Relaxed structures from a DFT study of the reaction Si2Cl6(g) → SiCl3* + SiCl3* (dissociative adsorption) at the two atoms of one dimer (bare Ge and bare Ge) on otherwise H-covered Ge(001)-2×1

They can include metastable forms and reference structures, such as a clean host or a free molecule. Learned potentials proposed many of the starting structures, and made any amorphous part.

A slab (Cl6Ge112H46Si2), relaxed in r2SCAN+rVV10 with the first 64 atoms held:
166
Lattice="16.001 0 0 0 16.001 0 0 0 27.5" pbc="T T F"
H 2 0.829 6
H 6 0.829 6
H 10.001 0.829 6
H 14.001 0.829 6
H 2 3.171 6
H 6 3.171 6
H 10.001 3.171 6
H 14.001 3.171 6
H 2 4.829 6
H 6 4.829 6
H 10.001 4.829 6
H 14.001 4.829 6
H 2 7.171 6
H 6 7.171 6
H 10.001 7.171 6
H 14.001 7.171 6
H 2 8.83 6
H 6 8.83 6
H 10.001 8.83 6
H 14.001 8.83 6
H 2 11.172 6
H 6 11.172 6
H 10.001 11.172 6
H 14.001 11.172 6
H 2 12.83 6
H 6 12.83 6
H 10.001 12.83 6
H 14.001 12.83 6
H 2 15.172 6
H 6 15.172 6
H 10.001 15.172 6
H 14.001 15.172 6
Ge 2 2 7
Ge 6 2 7
Ge 10.001 2 7
Ge 14.001 2 7
Ge 2 6 7
Ge 6 6 7
Ge 10.001 6 7
Ge 14.001 6 7
Ge 2 10.001 7
Ge 6 10.001 7
Ge 10.001 10.001 7
Ge 14.001 10.001 7
Ge 2 14.001 7
Ge 6 14.001 7
Ge 10.001 14.001 7
Ge 14.001 14.001 7
Ge 0 2 8.414
Ge 4 2 8.414
Ge 8.001 2 8.414
Ge 12.001 2 8.414
Ge 0 6 8.414
Ge 4 6 8.414
Ge 8.001 6 8.414
Ge 12.001 6 8.414
Ge 0 10.001 8.414
Ge 4 10.001 8.414
Ge 8.001 10.001 8.414
Ge 12.001 10.001 8.414
Ge 0 14.001 8.414
Ge 4 14.001 8.414
Ge 8.001 14.001 8.414
Ge 12.001 14.001 8.414
Ge 4.032 0 9.823
Ge 7.97 0 9.822
Ge 12.037 0 9.822
Ge 15.972 0 9.82
Ge 4.024 3.999 9.819
Ge 7.967 4 9.82
Ge 12.033 4.004 9.828
Ge 15.965 4.001 9.823
Ge 4.027 8 9.822
Ge 7.975 8.001 9.822
Ge 12.046 8 9.825
Ge 15.968 8.001 9.824
Ge 4.024 12.002 9.819
Ge 7.967 12.001 9.82
Ge 12.033 11.997 9.828
Ge 15.966 12.001 9.823
Ge 10.003 0 11.143
Ge 1.996 4 11.149
Ge 10.01 8.001 11.147
Ge 1.996 12.001 11.15
Ge 2.001 0 11.15
Ge 9.993 3.999 11.152
Ge 1.998 8.001 11.152
Ge 9.993 12.002 11.152
Ge 6.002 0 11.32
Ge 14.007 0 11.318
Ge 5.996 3.989 11.308
Ge 14.003 4.007 11.329
Ge 6.003 8 11.311
Ge 14.01 8 11.335
Ge 5.996 12.012 11.308
Ge 14.003 11.994 11.329
Ge 2 2 12.513
Ge 10.006 1.996 12.509
Ge 1.996 5.999 12.514
Ge 10.043 6.01 12.526
Ge 1.996 10.002 12.515
Ge 10.044 9.991 12.527
Ge 2 14.001 12.513
Ge 10.005 14.005 12.509
Ge 6.001 1.999 12.784
Ge 14.005 1.999 12.779
Ge 5.983 5.992 12.758
Ge 13.997 6.001 12.804
Ge 5.983 10.008 12.758
Ge 13.998 10 12.803
Ge 6.001 14.002 12.784
Ge 14.005 14.002 12.779
Ge 0.12 2.001 14.074
Ge 3.882 1.999 14.072
Ge 8.124 1.996 14.067
Ge 11.889 2.003 14.065
Ge 8.083 5.95 14.068
Ge 0.121 6.005 14.085
Ge 3.883 5.994 14.065
Ge 11.898 6.074 14.126
Ge 11.899 9.927 14.126
Ge 0.122 9.996 14.085
Ge 3.884 10.007 14.066
Ge 8.083 10.052 14.068
Ge 0.12 14 14.074
Ge 3.883 14.002 14.072
Ge 8.124 14.005 14.067
Ge 11.889 13.998 14.066
Ge 9.039 8.001 14.943
Ge 0.754 0 15.334
Ge 3.249 0 15.334
Ge 8.763 0 15.333
Ge 11.259 0 15.327
Ge 0.756 4 15.339
Ge 3.251 3.998 15.335
Ge 8.799 3.979 15.336
Ge 11.291 4.016 15.321
Ge 0.787 8.001 15.34
Ge 3.275 8 15.319
Ge 0.756 12.001 15.339
Ge 3.252 12.003 15.335
Ge 8.799 12.022 15.336
Ge 11.292 11.985 15.321
Ge 11.44 8.001 15.645
H 0.22 -0.001 16.776
H 3.788 0.001 16.775
H 8.225 0 16.775
H 11.792 0.001 16.77
H 0.227 3.991 16.783
H 3.795 4.003 16.773
H 8.227 4.004 16.763
H 11.784 3.956 16.776
H 0.314 8 16.799
H 3.818 8.001 16.758
H 0.227 12.009 16.783
H 3.795 11.999 16.774
H 8.227 11.996 16.763
H 11.784 12.046 16.776
Cl 13.843 6.303 17.523
Cl 13.843 9.695 17.525
Cl 9.95 6.307 18.357
Cl 9.952 9.69 18.362
Si 13.226 7.998 18.49
Si 10.925 7.998 18.982
Cl 14.233 7.997 20.274
Cl 10.755 7.994 21.023

A slab (Cl6Ge112H46Si2), relaxed in r2SCAN+rVV10 with the first 64 atoms held:
166
Lattice="16.001 0 0 0 16.001 0 0 0 27.5" pbc="T T F"
H 2 0.829 6
H 6 0.829 6
H 10.001 0.829 6
H 14.001 0.829 6
H 2 3.171 6
H 6 3.171 6
H 10.001 3.171 6
H 14.001 3.171 6
H 2 4.829 6
H 6 4.829 6
H 10.001 4.829 6
H 14.001 4.829 6
H 2 7.171 6
H 6 7.171 6
H 10.001 7.171 6
H 14.001 7.171 6
H 2 8.83 6
H 6 8.83 6
H 10.001 8.83 6
H 14.001 8.83 6
H 2 11.172 6
H 6 11.172 6
H 10.001 11.172 6
H 14.001 11.172 6
H 2 12.83 6
H 6 12.83 6
H 10.001 12.83 6
H 14.001 12.83 6
H 2 15.172 6
H 6 15.172 6
H 10.001 15.172 6
H 14.001 15.172 6
Ge 2 2 7
Ge 6 2 7
Ge 10.001 2 7
Ge 14.001 2 7
Ge 2 6 7
Ge 6 6 7
Ge 10.001 6 7
Ge 14.001 6 7
Ge 2 10.001 7
Ge 6 10.001 7
Ge 10.001 10.001 7
Ge 14.001 10.001 7
Ge 2 14.001 7
Ge 6 14.001 7
Ge 10.001 14.001 7
Ge 14.001 14.001 7
Ge 0 2 8.414
Ge 4 2 8.414
Ge 8.001 2 8.414
Ge 12.001 2 8.414
Ge 0 6 8.414
Ge 4 6 8.414
Ge 8.001 6 8.414
Ge 12.001 6 8.414
Ge 0 10.001 8.414
Ge 4 10.001 8.414
Ge 8.001 10.001 8.414
Ge 12.001 10.001 8.414
Ge 0 14.001 8.414
Ge 4 14.001 8.414
Ge 8.001 14.001 8.414
Ge 12.001 14.001 8.414
Ge 4.033 0.001 9.823
Ge 7.971 0 9.822
Ge 12.036 0.001 9.819
Ge 15.971 0.001 9.82
Ge 4.028 4 9.82
Ge 7.968 4 9.821
Ge 12.037 3.999 9.819
Ge 15.967 4.001 9.824
Ge 4.028 8.002 9.822
Ge 7.972 8.002 9.822
Ge 12.041 8.003 9.822
Ge 15.967 8.002 9.824
Ge 4.026 12.001 9.822
Ge 7.965 11.999 9.825
Ge 12.026 11.997 9.827
Ge 15.962 11.999 9.826
Ge 2 0.003 11.147
Ge 10.006 -0.001 11.144
Ge 1.999 4.003 11.149
Ge 10.003 3.988 11.138
Ge 10.007 8.001 11.145
Ge 1.996 12 11.149
Ge 1.999 8.003 11.151
Ge 9.991 11.992 11.159
Ge 6.002 0.003 11.32
Ge 14.005 0.001 11.316
Ge 5.997 3.997 11.315
Ge 14 4.006 11.325
Ge 6.001 8.004 11.315
Ge 14.006 8.001 11.329
Ge 5.995 12.004 11.319
Ge 13.994 11.992 11.329
Ge 2.001 2.003 12.511
Ge 10.008 1.996 12.51
Ge 2.003 6.002 12.514
Ge 10.054 5.996 12.495
Ge 1.999 10.002 12.517
Ge 10.028 9.983 12.541
Ge 1.997 14.003 12.508
Ge 10.008 14.003 12.505
Ge 6.003 2.003 12.785
Ge 14.002 2 12.776
Ge 5.988 6.004 12.769
Ge 13.985 6.002 12.793
Ge 5.983 10.001 12.781
Ge 13.975 9.996 12.801
Ge 5.999 14.003 12.782
Ge 13.999 14.003 12.775
Ge 8.121 5.966 14.028
Ge 0.118 2.004 14.069
Ge 3.883 2.003 14.071
Ge 8.126 2.007 14.07
Ge 11.89 2.006 14.069
Ge 0.112 6.001 14.062
Ge 3.882 6.005 14.081
Ge 11.888 6.098 14.117
Ge 11.881 9.895 14.145
Ge 0.106 10.002 14.063
Ge 3.875 10.004 14.09
Ge 8.083 10.039 14.104
Ge 0.114 14.005 14.066
Ge 3.879 14.005 14.067
Ge 8.125 14.011 14.058
Ge 11.888 13.995 14.068
Ge 9.097 7.996 14.97
Ge 0.751 0.002 15.328
Ge 3.246 0.003 15.33
Ge 8.761 0.004 15.328
Ge 11.257 0 15.327
Ge 0.751 4.006 15.329
Ge 3.247 4.001 15.335
Ge 8.801 4.001 15.323
Ge 11.294 4.032 15.307
Ge 0.735 8.001 15.324
Ge 3.227 8.001 15.34
Ge 0.74 12.002 15.325
Ge 3.233 12.014 15.333
Ge 8.794 12.035 15.335
Ge 11.288 11.974 15.316
Ge 11.485 7.98 15.747
H 0.216 0 16.771
H 3.783 -0.001 16.772
H 0.216 4.004 16.772
H 3.785 4.003 16.777
H 8.234 4.038 16.753
H 11.789 3.998 16.765
H 0.202 7.998 16.767
H 3.725 7.994 16.795
H 0.208 12.005 16.769
H 3.753 12.037 16.78
H 11.782 12.024 16.774
H 8.23 12.054 16.763
H 8.222 15.997 16.77
H 11.788 15.999 16.771
Cl 6.702 6.975 17.217
Cl 5.94 10.159 17.767
Si 6.524 8.423 18.65
Cl 9.719 10.017 18.58
Cl 9.555 6.904 19.737
Si 8.612 8.703 19.667
Cl 5.137 7.838 20.013
Cl 8.357 9.429 21.547

A slab (Cl6Ge112H46Si2), relaxed in r2SCAN+rVV10 with the first 64 atoms held:
166
Lattice="16.001 0 0 0 16.001 0 0 0 27.5" pbc="T T F"
H 2 0.829 6
H 6 0.829 6
H 10.001 0.829 6
H 14.001 0.829 6
H 2 3.171 6
H 6 3.171 6
H 10.001 3.171 6
H 14.001 3.171 6
H 2 4.829 6
H 6 4.829 6
H 10.001 4.829 6
H 14.001 4.829 6
H 2 7.171 6
H 6 7.171 6
H 10.001 7.171 6
H 14.001 7.171 6
H 2 8.83 6
H 6 8.83 6
H 10.001 8.83 6
H 14.001 8.83 6
H 2 11.172 6
H 6 11.172 6
H 10.001 11.172 6
H 14.001 11.172 6
H 2 12.83 6
H 6 12.83 6
H 10.001 12.83 6
H 14.001 12.83 6
H 2 15.172 6
H 6 15.172 6
H 10.001 15.172 6
H 14.001 15.172 6
Ge 2 2 7
Ge 6 2 7
Ge 10.001 2 7
Ge 14.001 2 7
Ge 2 6 7
Ge 6 6 7
Ge 10.001 6 7
Ge 14.001 6 7
Ge 2 10.001 7
Ge 6 10.001 7
Ge 10.001 10.001 7
Ge 14.001 10.001 7
Ge 2 14.001 7
Ge 6 14.001 7
Ge 10.001 14.001 7
Ge 14.001 14.001 7
Ge 0 2 8.414
Ge 4 2 8.414
Ge 8.001 2 8.414
Ge 12.001 2 8.414
Ge 0 6 8.414
Ge 4 6 8.414
Ge 8.001 6 8.414
Ge 12.001 6 8.414
Ge 0 10.001 8.414
Ge 4 10.001 8.414
Ge 8.001 10.001 8.414
Ge 12.001 10.001 8.414
Ge 0 14.001 8.414
Ge 4 14.001 8.414
Ge 8.001 14.001 8.414
Ge 12.001 14.001 8.414
Ge 4.033 0 9.824
Ge 7.971 0 9.823
Ge 12.037 0 9.82
Ge 15.973 0 9.821
Ge 4.028 4 9.822
Ge 7.964 4.001 9.822
Ge 12.031 4.001 9.823
Ge 15.966 4.001 9.823
Ge 4.03 8 9.823
Ge 7.972 8.001 9.823
Ge 12.043 8 9.822
Ge 15.97 8.001 9.822
Ge 4.028 12.001 9.822
Ge 7.964 12 9.823
Ge 12.031 11.999 9.823
Ge 15.966 12 9.823
Ge 10.006 0 11.145
Ge 1.998 4 11.149
Ge 9.994 3.996 11.148
Ge 10.008 8.001 11.144
Ge 1.998 12.001 11.149
Ge 9.994 12.005 11.148
Ge 2.002 0 11.15
Ge 2 8.001 11.152
Ge 6.003 0 11.323
Ge 14.006 0 11.316
Ge 5.996 3.998 11.322
Ge 13.997 4.004 11.322
Ge 6.002 8 11.319
Ge 14.008 8 11.326
Ge 5.996 12.003 11.322
Ge 13.998 11.997 11.322
Ge 2.001 2 12.513
Ge 10.009 1.997 12.51
Ge 2.001 5.999 12.514
Ge 10.041 6.006 12.516
Ge 2.001 10.002 12.514
Ge 10.042 9.996 12.516
Ge 2.002 14 12.513
Ge 10.009 14.004 12.51
Ge 6.002 2.001 12.788
Ge 14.004 1.999 12.777
Ge 5.987 6.005 12.783
Ge 13.984 6 12.788
Ge 5.988 9.996 12.783
Ge 13.985 10.001 12.788
Ge 6.002 14 12.788
Ge 14.004 14.002 12.776
Ge 0.118 2 14.07
Ge 3.882 2 14.075
Ge 8.128 1.998 14.068
Ge 11.892 2.005 14.069
Ge 0.106 5.996 14.058
Ge 3.874 6.002 14.088
Ge 8.107 5.966 14.079
Ge 11.89 6.095 14.119
Ge 11.891 9.906 14.119
Ge 0.107 10.005 14.058
Ge 3.875 9.999 14.089
Ge 8.107 10.034 14.078
Ge 0.118 14.001 14.07
Ge 3.882 14.001 14.075
Ge 8.128 14.002 14.068
Ge 11.892 13.996 14.069
Ge 9.119 8 14.963
Ge 0.751 0 15.332
Ge 3.246 0 15.335
Ge 8.765 0 15.333
Ge 11.261 0 15.329
Ge 0.745 4.003 15.33
Ge 3.24 3.997 15.34
Ge 8.805 3.983 15.334
Ge 11.298 4.03 15.313
Ge 0.719 8.001 15.313
Ge 3.205 8.001 15.336
Ge 0.745 11.998 15.33
Ge 3.241 12.005 15.34
Ge 8.805 12.017 15.334
Ge 11.298 11.971 15.313
Ge 11.506 8.001 15.721
H 0.215 -0.001 16.774
H 3.781 0.001 16.778
H 8.228 0 16.775
H 11.793 0.001 16.773
H 0.208 4.002 16.772
H 3.772 3.993 16.784
H 8.244 3.993 16.765
H 11.795 3.994 16.771
H 0.188 8 16.757
H 3.671 8.001 16.799
H 0.208 11.997 16.772
H 3.772 12.01 16.784
H 8.244 12.007 16.765
H 11.796 12.007 16.77
Cl 6.183 6.335 17.366
Cl 6.184 9.664 17.361
Si 6.442 8.001 18.511
Cl 9.605 6.338 18.733
Cl 9.605 9.666 18.732
Si 8.63 8.002 19.381
Cl 5.067 8.004 20.006
Cl 8.575 8.003 21.411
